At the r²SCAN+rVV10 level, CrInCl$_6$ (C2, #5) shows a magnetic moment of 0.00 μB per atom.

At the r²SCAN+rVV10 level, Bi$_2$Sr$_5$O$_2$ (P4/mmm, #123) shows a magnetic moment of 0.00 μB per atom.

At the r²SCAN level, Ag$_9$Cu$_{31}$ (P1, #1) shows a magnetic moment of 0.00 μB per atom.

At the r²SCAN level, V6SnSi (Pm-3) (remark: the magnetic order is undecided) shows a magnetic moment of 0.17 μB per atom.

At the r²SCAN level, MnSc$_3$C$_4$ (Immm, #71) shows a magnetic moment of 0.00 μB per atom.

At the HSEsol level, Zn15Be16SnTe32 (I-4m2) shows a magnetic moment of 0.00 μB per atom.

According to revTPSS, Pd$_9$Ca$_2$As$_3$ (C2/c, #15) has a magnetic moment of 0.00 μB per atom.

At the r²SCAN level, VUCsO$_6$ (P2$_1$/c, #14) shows a magnetic moment of 0.00 μB per atom.